KBaPt3Au [R3m] by r2SCAN → ρ_calc 12.60 g/cc, cohesive energy 4.49 eV per atom, DOS at E_F 0.32 per eV per atom
Tl2ZnI4 [P21] by r²SCAN+rVV10 → ρ_calc 6.02 g/cc, energy relative to the most stable decomposition products 1 meV per atom, cohesive energy 2.45 eV per atom
Li3Ni3In2 [I-42d] by r2SCAN → calculated VBM–CBM gap 0.0 eV
Rb2Ag2HfSe4 [C222] by HSE06 → calculated E_g (direct) 3.00 eV
Tl2TiCl6 [Fm-3m] by r²SCAN+rVV10 → E_form -1.7 eV per atom [experiment: formation enthalpy = -1330 kJ/mol, or -1.532 eV/atom]
AlSCl [Pmn21] by HSE06 → calculated VBM–CBM gap 4.9 eV
Sr2Fe3O8 [P-1] by r2SCAN → mean atomic volume 12 Å³/atom
TlPbLaSe6 [I4cm] by HSE06 → calculated VBM–CBM gap 0.8 eV
monoclinic chlorate of potash by HSE06 → net magnetic moment μ 0.0 μB per atom
Cs4Sb2I3Cl9 [P4mm] by HSE06 with spin-orbit coupling → HSE06 direct–fundamental gap difference including SOC 0.09 eV, SOC-induced band gap narrowing (HSE06) 0.03 eV
HeCoF3 [I4/mcm], double counting: following, kelvin: 600 by PBEsol+DMFT at 600 K → percentage of magnetic-ion-derived states at the poorer edge of the DMFT gap E_g, reported as 0 if E_g is zero or set by a wide band 67 %
PtF4 (platinum tetrafluoride) [C2/c], nonmagnetic calculation by r²SCAN+rVV10 → calculated VBM–CBM gap 1.2 eV